Calculated properties

DFT-r2SCAN run on amorphous InGaZnO4, Zn atom (bonded to 5 O; to 4 O without the defect; 3.75 Å from the defect) at an O vacancy holding one H (charge +1; as H on metal; the missing O was bonded to 2 In and 2 Zn; nearest metals In at 2.0 Å, Zn at 2.2 Å, Zn at 2.2 Å, In at 2.6 Å and Zn at 3.2 Å) (remark: not checked against measurements; a learned potential made the glass; without the cell's charged background, about 0.2 eV higher per unit of positive charge; with the core hole its sign may differ) finished: initial-state Zn 1s core-level binding energy shift relative to the Zn average in the defect-free film = 0.19 eV, initial-state Zn 1s core-level binding energy shift relative to the same atom in the defect-free structure = 0.09 eV